Calculated properties

oxygen on +1%-strained Mo_ML/Pt(111) by PET-MAD (a learned potential) -> ΔE_ads(O, θ = 1/4 ML) -5.35 eV, differential O adsorption energy from 1/4 to 1/2 ML -5.46 eV, ΔE_ads(O, 1/2 → 1 ML) -4.76 eV, perpendicular O vibrational frequency at 1/4 ML 487 1/cm
(110) twist boundary (Σ = 3) of molybdenum with the spacious and the compact Mo site each occupied by S by PET-MAD (a learned potential) -> segregation energy per defect -1.33 eV, excess volume per unit area 1.08 Å
P for Si in the film (site 12, with 7 Ti and 1 Si as neighbours) at a contact of amorphous Ti0.50Si0.50 on Si, wide sample 1 by PET-MAD (a learned potential, unrelaxed) -> segregation energy relative to the bulk -0.698 eV
a Σ13(510) grain boundary in Cu, second form, with its roomy atom taken out and its tight atom taken out by r²SCAN (our DFT code, on a learned potential's structure) -> specific resistance 0.1466 fΩ m²
a (11-23) grain boundary in Ru with S in hole 2 and its tight atom taken out by PET-MAD (a learned potential) -> segregation energy per defect -1.21 eV, GB energy 1.53 J m⁻², excess volume per unit area 0.811 Å
a Σ17(530) grain boundary in Cu with S for its tight atom by LDA (CP2K, on a learned potential's structure) -> specific resistance 0.4906 fΩ m²
O* on the Os monolayer of Os/Ir/Pd(111) with +6.5% applied strain by the mean of r²SCAN and BEEF-vdW -> ΔE_ads(O, θ = 1/4 ML) -3.54 eV, differential O adsorption energy from 1/4 to 1/2 ML -2.56 eV, ΔE_ads(O, 1/2 → 1 ML) -1.42 eV, work-function change Δφ at 1/4 monolayer 0.06 eV, perpendicular O vibrational frequency at 1/4 ML 380 1/cm, swap energy of the two topmost layers of the oxygen-covered surface 0.21 eV per atom
Ga for Ge in the film (site 4, with 3 Ti, 2 Ge and 2 Si as neighbours) at a contact of amorphous Ti0.33(Si,Ge)0.67 on Si0.5Ge0.5, sample 3 by r2SCAN meta-GGA -> added volume ΔV from the dopant 3.04 Å³, energy retained once the dopant has been removed 0.0014 eV, magnitude of the residual volume change ΔV_res after dopant removal 0.23 Å³
oxygen on +3%-strained Al_ML/Ti(0001) by PET-MAD (a learned potential) -> ΔE_ads(O, θ = 1/4 ML) -5.46 eV, differential O adsorption energy from 1/4 to 1/2 ML -5.73 eV, ΔE_ads(O, 1/2 → 1 ML) -6.32 eV, perpendicular O vibrational frequency at 1/4 ML 277 1/cm
O on Mo–Fe–Mo(110) under -4.5% strain by PET-MAD (a learned potential) -> ΔE_ads(O, θ = 1/4 ML) -5.75 eV, differential O adsorption energy from 1/4 to 1/2 ML -4.59 eV, ΔE_ads(O, 1/2 → 1 ML) -4.02 eV, perpendicular O vibrational frequency at 1/4 ML 536 1/cm
the insertion of P(NH2) into H3Ge-NH2 by MP2 (PySCF) -> prereactive complex binding energy 64.18 kJ mol⁻¹, insertion TS energy relative to isolated reactants -43.18 kJ mol⁻¹, energy of reaction -227.36 kJ mol⁻¹
Ru (10-15) GB co-doped with C (interstitial positions 1 and 3) and O (small-volume substitutional position) by r²SCAN (our DFT code, on a learned potential's structure, mesh ang: 32) -> segregation energy per defect -1.42 eV, GB energy -0.103 J m⁻²
Sb for Ge in plane 4 (site 3, with 1 Ge and 3 Si as neighbours) at a contact of amorphous Ti0.50(Si,Ge)0.50 on Si0.5Ge0.5, sample 2 by HSE06 + SOC -> segregation energy relative to the bulk -0.393 eV, shift in the Schottky barrier for electrons -0.523 eV
oxygen on Pt_ML/Ru(0001) exposed to 1000 L O2 at 250 K by the mean of r²SCAN and BEEF-vdW -> ΔE_ads for the last O atoms to adsorb -0.368 eV, average E_ads of O -0.309 eV
Σ5(210) grain boundary in Rh with substitutional Cl at the loose site by LDA (SIESTA, on a learned potential's structure, single-ζ) -> specific resistance 0.6341 fΩ m²
substitutional sulfur impurity at the amorphous-Ti0.50Si0.50-on-Si contact (sample 11, atomic plane 2, Si site 1, first shell of 1 Ti and 4 Si) by r²SCAN (our DFT code, unrelaxed) -> segregation energy relative to the bulk -0.828 eV, shift in the Schottky barrier for electrons -0.113 eV
O migration along the O-Si⁴⁺-O path in a-SiO2 (model A, site 134, Si-O-Si angles 171° and 138°) by PET-MAD (a learned potential) -> net energy change on hopping -0.0419 eV, activation barrier Ea for the diffusion jump 1.56 eV
O on Re(0001) under +6.5% strain by the mean of r²SCAN and BEEF-vdW -> ΔE_ads(O, θ = 1/4 ML) -3.92 eV, differential O adsorption energy from 1/4 to 1/2 ML -3.77 eV, ΔE_ads(O, 1/2 → 1 ML) -3.26 eV, perpendicular O vibrational frequency at 1/4 ML 489 1/cm, swap energy of the two topmost layers of the oxygen-covered surface 0.00 eV per atom
Σ9(221) grain boundary in Cu with C at interstitial sites 2 and 3 and substitutional C at the loose site by r2SCAN meta-GGA -> segregation energy per defect -1.06 eV, GB energy -1.79 J m⁻², excess volume per unit area 1.15 Å
O on Ru(0001) under -2.5% strain by r²SCAN (our DFT code, free layers: 2, k points: 12, layers: 4) -> ΔE_ads(O, θ = 1/4 ML) -2.85 eV, work-function change Δφ at 1/4 monolayer 0.19 eV
O on Pt(111) under -4.5% strain by r²SCAN (our DFT code, four layers) -> ΔE_ads(O, θ = 1/4 ML) -0.797 eV, differential O adsorption energy from 1/4 to 1/2 ML -0.741 eV
O-Si(IV)-O hopping route for nitrogen at the Si(110)/SiO2 boundary strained to -1.2% (structure A, around site #29, 143° and 157° Si-O-Si angles) by r²SCAN (VASP, on a learned potential's structure, mesh: 2) -> formation energy (reference: atom in c-Si) 3.66 eV, net energy change on hopping 0.531 eV
Σ9(114) grain boundary in Mo with O in hole 3 and O for its roomy atom and O for its tight atom by r2SCAN meta-GGA -> segregation energy per defect -2.30 eV, GB energy -3.13 J m⁻², excess volume per unit area 1.15 Å, specific resistance 1.663 fΩ m²
O on Ti(0001) under +2% strain by HSE06 (VASP) -> ΔE_ads(O, θ = 1/4 ML) -6.50 eV, differential O adsorption energy from 1/4 to 1/2 ML -6.21 eV, ΔE_ads(O, 1/2 → 1 ML) -5.38 eV, work-function change Δφ at 1/4 monolayer -0.34 eV